DFT results

1. B1 LiF (1 1 0) surface, 4.3 Å film: PBE (remark: doubtful: it includes the strain energy of another functional's geometry) E_surf 0.8 J/m^2; vs lab value: LiF (Fm-3m): surface energy = 0.34 J/m² (single crystal)
2. cubic RuFe (1 1 0) surface (space group Pm-3m), 8.4 Å film: CHGNet 0.3.0 (machine-learned potential) E_surf 1.1 J/m^2
3. cubic CdSe (1 1 0) surface (space group F-43m), 13.1 Å film: PBE+D3(BJ) (remark: doubtful: it includes the strain energy of another functional's geometry) E_surf 0.4 J/m^2
4. CoNi4Si10 (space group C2/m), (100) surface, 11.0 Å film: PBE E_surf 1.4 J/m^2